Simulation summary

| crystal | space group | system | theory | result |
|---|---|---|---|---|
| MgFeF4 | Cmmm | temperature: 300 | Boltzmann equation in the hybrid HSE06 | HSE06-BTE average phonon linewidth normalized by frequency at room temperature 2.43 %; ratio of coherences' conductivity κ_C to total lattice thermal conductivity at room temperature (Boltzmann equation, HSE06) 4.85 % |
| CdTe2 | Pa-3 | temperature: 300 | Boltzmann equation in the hybrid HSE06 | HSE06-BTE average phonon linewidth normalized by frequency at room temperature 8.45 % |
| VClF2 | C2/m, no. 12 | temperature: 300 | Boltzmann equation in the hybrid HSE06+D3 | HSE06-BTE average phonon linewidth normalized by frequency at room temperature 2.33 %; ratio of coherences' conductivity κ_C to total lattice thermal conductivity at room temperature (Boltzmann equation, HSE06) 3.59 % |
| delafossite CuFeO2 | - | temperature: 300 | Boltzmann equation in the hybrid HSE06 | HSE06-BTE average phonon linewidth normalized by frequency at room temperature 1.89 %; ratio of coherences' conductivity κ_C to total lattice thermal conductivity at room temperature (Boltzmann equation, HSE06) 0.74 % |
| SrCoN | P4/mmm, no. 123 | temperature: 300 | Boltzmann equation in the hybrid HSE06 | HSE06-BTE average phonon linewidth normalized by frequency at room temperature 1.46 %; ratio of coherences' conductivity κ_C to total lattice thermal conductivity at room temperature (Boltzmann equation, HSE06) 0.50 % |
| Cs6CdTl6Pb6 | R-3, no. 148 | temperature: 300 | Boltzmann equation in the hybrid HSE06 | HSE06-BTE average phonon linewidth normalized by frequency at room temperature 14.28 % |
| MgVO2 | P4/mmm, no. 123 | temperature: 300 | Boltzmann equation in the hybrid HSE06 | HSE06-BTE average phonon linewidth normalized by frequency at room temperature 0.90 %; ratio of coherences' conductivity κ_C to total lattice thermal conductivity at room temperature (Boltzmann equation, HSE06) 0.00 % |
| ThZnSbN | P4/nmm, no. 129 | temperature: 300 | Boltzmann equation in the hybrid HSE06 | HSE06-BTE average phonon linewidth normalized by frequency at room temperature 2.05 %; ratio of coherences' conductivity κ_C to total lattice thermal conductivity at room temperature (Boltzmann equation, HSE06) 2.41 % |
| Cs3NiO2(O2) | P-1 | temperature: 300 | Boltzmann equation in the hybrid HSE06 | HSE06-BTE average phonon linewidth normalized by frequency at room temperature 8.88 % |
| MgMn2Se2S | P3m1, no. 156 | temperature: 300 | Boltzmann equation in the hybrid HSE06 | HSE06-BTE average phonon linewidth normalized by frequency at room temperature 1.27 %; ratio of coherences' conductivity κ_C to total lattice thermal conductivity at room temperature (Boltzmann equation, HSE06) 1.98 % |
| TaV2O6 | P4_1, no. 76 | temperature: 300 | Boltzmann equation in the hybrid HSE06 | HSE06-BTE average phonon linewidth normalized by frequency at room temperature 2.58 % |
| Ba4GaAl5WO16 | I-4m2 | temperature: 300 | Boltzmann equation in the hybrid HSE06 | HSE06-BTE average phonon linewidth normalized by frequency at room temperature 12.01 % |
| Sr4Mn3O10 | Cmce, no. 64 | temperature: 300 | Boltzmann equation in the hybrid HSE06 | HSE06-BTE average phonon linewidth normalized by frequency at room temperature 3.82 %; ratio of coherences' conductivity κ_C to total lattice thermal conductivity at room temperature (Boltzmann equation, HSE06) 31.34 % |
| Cs2WO3(TeO3) | P213 | temperature: 300 | Boltzmann equation in the hybrid HSE06 | HSE06-BTE average phonon linewidth normalized by frequency at room temperature 8.01 % |
| VSe | P6_3/mmc, no. 194 | temperature: 300 | Boltzmann equation in the hybrid HSE06 | HSE06-BTE average phonon linewidth normalized by frequency at room temperature 0.59 %; ratio of coherences' conductivity κ_C to total lattice thermal conductivity at room temperature (Boltzmann equation, HSE06) 0.74 % |
| BeCr2S4 | Fd-3m, no. 227 | temperature: 300 | Boltzmann equation in the hybrid HSE06 | HSE06-BTE average phonon linewidth normalized by frequency at room temperature 0.29 %; ratio of coherences' conductivity κ_C to total lattice thermal conductivity at room temperature (Boltzmann equation, HSE06) 0.70 % |